First-principles data

RPBE gives a single Cu adatom on Co(0001) with 0.25 ML Pb substituted into the top layer (remark: the added element's arrangement is assumed) a distance to the nearest Co atom (at its lowest site) of 2.48 Å, a height above the clean surface's outermost atom (at its lowest site) of 0.73 Å, a Bader charge (at its lowest site) of -0.06 e and a magnitude of its Hirshfeld spin moment (at its lowest site) of 0.03 μB.

DFT (PBEsol) gives H migration by the interstitial mechanism in rhombohedral LaAlO3 (R-3c) (path: the lowest for long-range travel within one plane, charge -1) (remark: rough, as the host's stress is far from linear; a rival form or path lies close; not checked against measurements) a migration volume (positive if pressure raises the barrier) of 5.5 Å³, a slope of the migration barrier with tensile biaxial strain in the (001) plane of -252 meV/%, a slope of the migration barrier with tensile strain under uniaxial stress along [100] (minimum over orientations) of -96 meV/% and a slope of the migration barrier with tensile strain under uniaxial stress along [100] (maximum over orientations) of 58 meV/%.